Computed values

Ac3Pt5 in P-62m by r2SCAN -> enthalpy of formation -1.15 eV/atom
SrAg5In7 in Imm2 by r2SCAN+rVV10 -> enthalpy of formation -0.20 eV/atom
Zr3Pd12Cd in P4/mmm by r2SCAN -> enthalpy of formation -0.74 eV/atom
ordered MgSnSb0.0625P1.9375 in C2 by r2SCANh -> enthalpy of formation -0.41 eV/atom